DFT results

PET-OMAD-S+D3(BJ) (machine-learned potential) predicts that the zinc germanium nitride (010) surface (space group P2$_{1}$/c, No. 14) (film 15.9 angstroms in thickness) has a γ$_{surf}$ of 1.74 J/m².
r2SCAN meta-GGA gives the carbon (111) surface (space group Fd$\bar{3}$m, No. 227) (22.6 Å slab, dangling bonds saturated with H) a surface energy referenced to the bulk and molecular H$_{2}$ of -0.955 J/m².
DFT (PBE) predicts that a neutral phosphorus vacancy (next to 3 Al and 1 Ga) in GaAl$_{5}$P$_{6}$ (space group C222, No. 21) (24-site supercell) has an avg. 1NN radial relaxation around the defect (+ outward, − inward) of -0.172 Å and a greatest distance moved by any host atom of 0.296 Å.
PBE+U predicts that a neutral Zn-on-Ge antisite in ilmenite-type ZnGeO3 (space group R-3) (40-atom cell) has a total magnetic moment per cell of 2 Bohr magnetons and a max. atomic spin moment m$_{s}$ of 0.185 Bohr magnetons.
PBE+D3(BJ) gives Sn$_{3}$S$_{4}$Se$_{2}$ (space group Cm, No. 8) a ΔE$_{f}$ of -0.47 eV per atom.
DFT (PBE) gives a neutral germanium antisite on the tantalum site in tantalum digermanide (space group P3$_{2}$12, No. 153) (27-site supercell) a density of states within about 0.4 eV of the Fermi energy of 0.339 states/eV per atom.
TPSS gives Al3Ge (space group P63/mmc) a ΔE$_{f}$ of 0.09 eV per atom.
B3LYP gives a freestanding sheet of MnZnCl$_{4}$ (space group C2/m, No. 12) (2 ML) a max. atomic spin moment m$_{s}$ of 4.471 Bohr magnetons.